At the DFT (PBEsol) level, Cd₃Mg₂S₃Se₂ (Imm2) shows an average volume per atom of 25.1 A^3/atom. According to EAM (force field), AlCu₅Pt₆ (Cmmm) (remark: doubtful: it relaxed to a cell whose proportions differ from the given one's by over 8%) has a K0 of 192 GPa. According to rVV10, strontium dithionate (SrS₂O₆) (R3) (remark: doubtful) has a hole effective mass (harmonic mean over directions) of 1.877 m_0. According to HSE12, a 2D slab of CdPb₂I₆ (P3̄1m) (N = 2 layers) has a valence band maximum below the vacuum level of 6.99 eV.